crystal	space group	theory	Weiss temperature [K]
SrFe2P2	I4/mmm	r²SCAN	-1480
ZrCoGa	P-62m, no. 189	r²SCAN	96
CoAuSb2	P-3m1, no. 164	r²SCAN	56
CrSe2	P63/mmc, no. 194	r²SCAN	-875